Simulation summary

C13H9AgN4O3 (Cc) was studied in r2SCAN+rVV10, where its N 2p PDOS per atom integrated over occupied states equals 3.0, its DOS-weighted average of E − E_VBM over occupied N 2p states equals -5.37 eV, its H 1s PDOS per atom integrated over occupied states equals 0.7 and its DOS-weighted average of E − E_VBM over occupied H 1s states equals -6.19 eV.
CaCu8Zn3 (P3m1) was studied in DFT-r2SCAN, where its Cu 3d PDOS per atom integrated over occupied states equals 9.8, its centre of gravity of the occupied Cu 3d states with respect to the Fermi energy equals -3.17 eV, its Zn 3d PDOS per atom integrated over occupied states equals 10 and its centre of gravity of the occupied Zn 3d states with respect to the Fermi energy equals -7.47 eV.
Rb2CuClF3 (Aea2) was studied in r2SCAN+U, where its F 2p PDOS per atom integrated over occupied states equals 5.8 and its DOS-weighted average of E − E_VBM over occupied F 2p states equals -2.07 eV.
Within DFT-r2SCAN, La4Co2Sn5 (C2/m) is found to have a Sn 5s PDOS per atom integrated over occupied states of 1.4, a centre of gravity of the occupied Sn 5s states with respect to the Fermi energy of -7.46 eV, a Sn 5p PDOS per atom integrated over occupied states of 2.8 and a centre of gravity of the occupied Sn 5p states with respect to the Fermi energy of -2.33 eV.
Within DFT-r2SCAN, Y3ScIn4 (P4/mmm) is found to have an Y 4d PDOS per atom integrated over occupied states of 2.1, a centre of gravity of the occupied Y 4d states with respect to the Fermi energy of -2.03 eV, a Sc 3d PDOS per atom integrated over occupied states of 1.9, a centre of gravity of the occupied Sc 3d states with respect to the Fermi energy of -1.74 eV, an In 5s PDOS per atom integrated over occupied states of 1.2 and a centre of gravity of the occupied In 5s states with respect to the Fermi energy of -6.01 eV.
Within r2SCAN+rVV10, C26H28CoN4O12 (P-1) is found to have a C 2p PDOS per atom integrated over occupied states of 2.5, a DOS-weighted average of E − E_VBM over occupied C 2p states of -6.22 eV, an O 2p PDOS per atom integrated over occupied states of 4.6 and a DOS-weighted average of E − E_VBM over occupied O 2p states of -5.19 eV.
Within DFT-r2SCAN, YAg4Au (F-43m) is found to have an Y 4d PDOS per atom integrated over occupied states of 2.2, a centre of gravity of the occupied Y 4d states with respect to the Fermi energy of -2.44 eV, an Ag 4d PDOS per atom integrated over occupied states of 9.8, a centre of gravity of the occupied Ag 4d states with respect to the Fermi energy of -5.05 eV, an Au 5d PDOS per atom integrated over occupied states of 9.7 and a centre of gravity of the occupied Au 5d states with respect to the Fermi energy of -4.11 eV.
Within DFT-r2SCAN, La2RhGa8 (P4/mmm) is found to have a La 5d PDOS per atom integrated over occupied states of 2.6, a centre of gravity of the occupied La 5d states with respect to the Fermi energy of -2.60 eV, a La 4f PDOS per atom integrated over occupied states of 0.2, a centre of gravity of the occupied La 4f states with respect to the Fermi energy of -1.47 eV, a Rh 4d PDOS per atom integrated over occupied states of 8.3 and a centre of gravity of the occupied Rh 4d states with respect to the Fermi energy of -2.90 eV.
tetragonal TlInSe2 (I4/mcm) was studied in r2SCAN+rVV10, where its Tl 6s PDOS per atom integrated over occupied states equals 1.8, its DOS-weighted average of E − E_VBM over occupied Tl 6s states equals -4.70 eV, its Tl 6p PDOS per atom integrated over occupied states equals 1.0, its In 5s PDOS per atom integrated over occupied states equals 1.0, its DOS-weighted average of E − E_VBM over occupied In 5s states equals -6.11 eV and its In 5p PDOS per atom integrated over occupied states equals 1.6.
LiGaSnSe4 (I-4) was studied in r2SCAN+rVV10, where its Se 4p PDOS per atom integrated over occupied states equals 4.6 and its DOS-weighted average of E − E_VBM over occupied Se 4p states equals -1.81 eV.
ScNbCoRu (F-43m) was studied in DFT-r2SCAN, where its Sc 3d PDOS per atom integrated over occupied states equals 1.9, its centre of gravity of the occupied Sc 3d states with respect to the Fermi energy equals -2.43 eV, its Nb 4d PDOS per atom integrated over occupied states equals 4.2, its centre of gravity of the occupied Nb 4d states with respect to the Fermi energy equals -2.65 eV, its Co 3d PDOS per atom integrated over occupied states equals 7.8 and its centre of gravity of the occupied Co 3d states with respect to the Fermi energy equals -2.30 eV.
Y6Sn2SbTe3 (C2/m) was studied in r2SCAN+rVV10, where its Te 5p PDOS per atom integrated over occupied states equals 4.6 and its centre of gravity of the occupied Te 5p states with respect to the Fermi energy equals -4.08 eV.
MnRhPtGa (Pmmm) was studied in DFT-r2SCAN, where its Mn 3d PDOS per atom integrated over occupied states equals 5.5, its centre of gravity of the occupied Mn 3d states with respect to the Fermi energy equals -2.87 eV, its Rh 4d PDOS per atom integrated over occupied states equals 8.5, its centre of gravity of the occupied Rh 4d states with respect to the Fermi energy equals -2.58 eV, its Pt 5d PDOS per atom integrated over occupied states equals 9.0 and its centre of gravity of the occupied Pt 5d states with respect to the Fermi energy equals -3.80 eV.
Within r2SCAN+rVV10, AgSb6Te10 (R-3m) is found to have an Ag 4d PDOS per atom integrated over occupied states of 9.8, a centre of gravity of the occupied Ag 4d states with respect to the Fermi energy of -4.30 eV, a Sb 5s PDOS per atom integrated over occupied states of 1.9, a centre of gravity of the occupied Sb 5s states with respect to the Fermi energy of -9.06 eV, a Sb 5p PDOS per atom integrated over occupied states of 2.8 and a Te 5s PDOS per atom integrated over occupied states of 1.9.
Within DFT-r2SCAN, CoPd3In2Se6 (P-3m1) is found to have a Co 3d PDOS per atom integrated over occupied states of 7.8, a centre of gravity of the occupied Co 3d states with respect to the Fermi energy of -1.63 eV, a Pd 4d PDOS per atom integrated over occupied states of 8.9, a centre of gravity of the occupied Pd 4d states with respect to the Fermi energy of -3.78 eV, an In 5s PDOS per atom integrated over occupied states of 1.6 and a centre of gravity of the occupied In 5s states with respect to the Fermi energy of -4.54 eV.
PbMgOsO6 (P312) was studied in DFT-r2SCAN, where its O 2p PDOS per atom integrated over occupied states equals 4.9 and its centre of gravity of the occupied O 2p states with respect to the Fermi energy equals -3.59 eV.